α-cristobalite SiO2(101) with 4.9 Q³ silanols/nm², V atom (in Cl2H2O2V; bonded to 2 O and 2 Cl, and to O of the surface) of the adsorbed product of the step O-VOCl2* + H2O → O-VCl2(OH)2* (earlier: VOCl3 binds at O-H and loses Cl as HCl), coverage = 0.61/nm2 / r2SCAN ΔSCF on r2SCAN+rVV10 geometries (remark: not checked against measurements; the product may have lower forms; less sure, as electrons probably drifted into a level that the hole pulls down; less sure for a transition metal in a compound) / core-level V 2p3/2 binding-energy shift (relative to V bonded to O and 3 Cl in gaseous VOCl3) -0.46 eV / final-state (screening) part of the V 2p3/2 shift (relative to V bonded to O and 3 Cl in gaseous VOCl3) -1.27 eV
the aqueous equilibrium [WO2(C3H3O4)2(H2O)] ⇌ [WO2(C3H3O4)2(OH)]⁻ + H⁺, ligand, in any protonation state: malonate / r2SCAN-D4/SMD//B3LYP-D4 with no outer waters and a literature proton hydration energy (remark: the same calculation in ωB97M-V/SMD missed its lab check; the method's mean absolute error on like measurements is 4.0 log units) / pKa at 25 °C -6.5
W(110)/m-HfO2(010)/W(110) (+5.6 O/nm²), Hf atom (bonded to 6 O at 2.01 to 2.74 Å and 1 W at 3.22 Å; 2.0 Å from the defect's centre; 2.6 Å into the monoclinic HfO2(010) from the electrode's outer plane) at an O vacancy (1.9 Å into the monoclinic HfO2(010) from the electrode's outer plane) in a stack / r2SCAN (remark: one small model of the interface) / Bader charge of Hf (ground state) 2.48 e / gain of electrons on the atom with a core hole (in the bands within about 1 eV of the Fermi level) 0.54
Si–N bond cleavage by HF together with H3O⁺ in the silicon nitride cluster model Si(NHSiH3)2(NH2)-NH2 in aqueous solution, explicit solvation by 3 extra waters, 1 molar etchant in preassociated form, associative channel / LC-ωPBE-D3(BJ)/SMD//B3LYP-D4 (remark: this method missed its lab check; the change with temperature is unreliable; rough, as its top isn't a saddle; ωB97M-V's Si-N barriers are far below those from measured etch rates) / log10 of the Eyring rate per bond in s⁻¹ (80 °C, 1 mol/L of preassociated etchant) 7.0
bare TiN (100) substrate, adsorbed product of the step TiCl3* → TiCl2* + Cl* (earlier: TiCl4 dissociates at its bond to Cl), coverage = 0.86/nm2 / r2SCAN on r2SCAN+rVV10 geometries (remark: the product may have lower forms) / work function with the adsorbate 4.59 eV
activated complex for nitrogen diffusion into the (010) face of NiSi terminated by nickel and silicon, axes b < a < c, the most weakly bound atom of an adsorbed layer of 10.4 N atoms/nm² (6 per cell), with the others left on the surface, between its most stable site up to 2.15 Å deep and that 2.15 to 4.3 Å deep / rev-vdW-DF2 (remark: a whole plane shifted sideways, so it may depend on the slab's size) / vibrational frequency of N in the fixed host (lower of two modes across the path) 509 cm⁻¹ / vibrational frequency of N in the fixed host (higher of two modes across the path) 592 cm⁻¹
Zn2SnO4 (P4122) with 12.5% of the Zn sites occupied by Ga (3.1×10²¹ cm⁻³), ordered array of neutral impurities, 6 nearest-neighbor O, pure host's r2SCAN lattice, local symmetry 2, spin-orbit coupling neglected / TASK on r2SCAN geometries (remark: not checked against measurements; another form is close in energy, and other methods may prefer it) / shift of the conduction band edge on doping (aligned at the host's cores) -0.341 eV / spectral weight kept by the conduction band edge 98 % / share of the conduction band edge on Ga 5.1 %
YAl3N4 [Cm], Pt on Y's site, an ordered alloy / HSE06 (remark: spin-orbit coupling matters here, and is left out; less sure for a partly filled d or f shell; the host's gap may be too narrow) / transition level above valence band (+2/+1) 0.51 eV / transition level below conduction band (+2/+1) 3.22 eV / transition level above valence band (+1/0) 1.42 eV / transition level below conduction band (+1/0) 2.31 eV / transition level above valence band (0/-1) 2.03 eV / transition level below conduction band (0/-1) 1.70 eV
C diffusion along the Σ3 (110) twist grain boundary in bcc Mo / RPBE (remark: the same calculation in r2SCAN missed its lab check) / energy of the substitutional C above the most stable state of C there 1.79 eV / energy of the interstitial C above the most stable state of C there 0.00 eV
cubic Y2O3 [Ia-3], Ca-on-Y substitution paired with a Zr-on-Y substitution, charge state -1, total spin 1/2, Y sites with CN = 6 (avg. Y–O 2.28 Å) and CN = 6 (avg. 2.28 Å), point group ≈ C1 / PBEsol on HSE06 geometries / net spin on all the Ca atoms 0.00 electrons / net spin on all the O atoms 0.41 electrons / net spin on all the Y atoms 0.38 electrons / net spin on all the Zr atoms 0.20 electrons
amorphous In-Ga-Zn-O (In:Ga:Zn = 3:1:2), O atom (bonded to 1 In, 1 Ga and 1 Zn; 3.91 Å from the defect) at interstitial H (charge -1; as a hydroxyl; nearest metals Ga at 2.3 Å, Zn at 2.6 Å, In at 2.7 Å, Ga at 2.8 Å and In at 2.8 Å) / LAK on r2SCAN geometries (remark: such values missed their lab check; a learned potential made the glass; it may ionize in a larger cell; metals trap two of the electrons, and in HSE06 such forms are almost never as stable as charge +1) / quadrupole coupling C_Q of ¹⁷O -3.33 MHz
amorphous In-Ga-Zn-O (In:Ga:Zn = 1:3:6), Zn atom (bonded to 4 O; to 5 O without the defect; 2.76 Å from the defect) at interstitial H (charge -1; as a hydroxyl; nearest metals Zn at 2.6 Å, Zn at 2.6 Å, Zn at 2.6 Å, Ga at 2.6 Å and Zn at 2.8 Å) / r2SCAN (remark: not checked against measurements; a learned potential made the glass; it may ionize in a larger cell; metals trap two of the electrons, and in HSE06 such forms are almost never as stable as charge +1; includes a lasting rearrangement of the glass; without the cell's charged background, about 0.2 eV higher per unit of positive charge; with the core hole its sign may differ) / initial-state Zn 1s binding-energy shift (relative to its element's mean in the defect-free film) 0.70 eV / initial-state Zn 1s binding-energy shift (relative to the same atom without the defect) 0.50 eV